formula, symmetry, system, functional, remark, cell volume per atom [Å^3/atom]
Zn₅HgO₆, C2/m, -, SevenNet-l3i5 (machine-learned potential), -, 11.1
Sr₂Bi₂O₇, Imma, -0.5% (010) biaxial strain, MACE-MPA-0 (machine-learned potential), -, 15.7
SrCuGe₂, R-3m, -, BEEF-vdW, -, 22.1
In₂AlAs₂Bi, Cm, -, PBEsol, -, 29.0
Na2In2SiGe3O12, P1, -, PBEsol, -, 12.4
Mg₅HgO₆, C2/m, -, HSE06, -, 10.2
Li₂YScI₈, C2/m, -, rVV10, -, 35.7
Pb2Ge3C, Cm, -, r2SCAN, -, 24.0
Rb₃TaSe₂Po₂, Fmm2, -, r2SCAN, -, 41.9
In5AlAs3Bi3, P3m1, -, PET-MAD-S 1.6 (machine-learned potential), -, 32.2
BaSr₃Si₈, R32, -, PET-OMAD-S (machine-learned potential), -, 23.3
In₃AuAs₄, I-42m, -, PBEsol, -, 27.1
CaRhSi5, P4/mmm, -, PBEsol, -, 16.3
Ba₂BiNbO₆, R-3, -, PBEsol, -, 15.5
HfPdGe, F-43m, -, PBEsol, -, 18.5
SnSi3, C2/m, -, PBEsol, -, 23.2
TiTaMo₂, F-43m, -, PET-OMat-S (machine-learned potential), -, 16.4
antimony pentasulfide, Fdd2, -, TM, doubtful: it relaxed to a cell whose proportions differ from the given one's by over 8%, 35.4
Rb₂PoI₆, I4/m, -, optB88-vdW, -, 44.1
Rh3P3I5F, P31m, -, rVV10, -, 25.2
SnSi7, P3m1, -, PET-MAD-S 1.6 (machine-learned potential), -, 21.8
InTlBi2, I-42d, -, PBEsol, -, 39.1
YPt2NiB, P4/mmm, -, PBEsol, -, 14.7
BaCaIr₂Ge₆, Amm2, external pressure of 12 GPa, HSE06, -, 18.3